formula, case, theory, remark, magnitude of the vacuum-level offset between the two faces [eV]
"slab model of the monoclinic Hf0.5Zr0.5O2 (-111) surface (P21/c, free-standing, 5 cation layers)", "alternately stacked Hf and Zr planes, NH replacing O at a coverage of 4 per 44 Å² cell on each face", r2SCAN on r2SCAN+rVV10 geometries, not checked against measurements; sensitive to the arrangement of H, 0.02